Simulation summary

At the PBEsol on r2SCAN geometries level, the quadruple Shockley fault with Zhdanov notation (4,4) on (0001) in SiC (P6₃mc, hexagonal) (4H stacking, Zhdanov indices ordered towards the Si-face side) shows an electron potential-energy step across the fault, towards the cation face of -0.249 eV.